Calculations on neutral Br_i in Rb2PtBr2I4 (space group I4/mmm) (36-atom cell, from the pure elements) with r2SCAN (remark: doubtful) yield a formation energy of 0.62 eV. Calculations on neutral V_Mg (next to 4 In and 4 Mg) in Ca3Mg3In8 (space group C2/m) (28-atom cell, from the pure elements) with r2SCAN yield a formation energy of 0.78 eV.